transition-state theory on r²SCAN+rVV10 predicts that trihydrido(trimethylamine)aluminium adsorbed on amorphous SiO2 with 4.1 OH per 100 Å² of surface (1.45 nm² cell, gas at 10 Pa) (remark: not checked against measurements; one patch of a glass that a learned potential made; the slab has a lower form) has a base-10 logarithm of the equilibrium fractional coverage of the intact adsorbate at 250 °C, without reactions of -2.4. transition-state theory on rev-vdW-DF2//r²SCAN+rVV10 gives (cyclopentadienyl)tris(dimethylamido)hafnium adsorbed on a full inhibitor layer of 1,3-dimethylimidazol-2-ylidene (bound by IMe + H* → C5H9N2*; 0.8 per nm²) on amorphous HfO2 with 6.7 OH per 100 Å² of surface (1.19 nm² cell, gas at 10 Pa) (remark: not checked against measurements; it binds more strongly between the inhibitors; one patch of a glass that a learned potential made; with estimated vibrations) a base-10 logarithm of the equilibrium fractional coverage of the intact adsorbate at 250 °C, without reactions of -9.6. transition-state theory on r²SCAN+rVV10 predicts that HfCl4 adsorbed on a full inhibitor layer of aniline (bound by aniline → C6H6N* + ½ H2; 3.9 per nm²) on O-precovered Mo(110) (θ = 0.5 ML, threefold hollows, 2×1 structure) (1.82 nm² cell, gas at 10 Pa) (remark: not checked against measurements; with estimated vibrations) has a base-10 logarithm of the equilibrium fractional coverage of the intact adsorbate at 250 °C, without reactions of -8.5. transition-state theory on optB88-vdW//r²SCAN+rVV10 predicts that tricarbonyl(2,3-dimethylbutadiene)ruthenium adsorbed on F-terminated TiN(111) (a full F monolayer on the sites of the next N layer) (0.93 nm² cell, gas at 10 Pa) (remark: not checked against measurements) has a base-10 logarithm of the equilibrium fractional coverage of the intact adsorbate at 250 °C, without reactions of -7.8.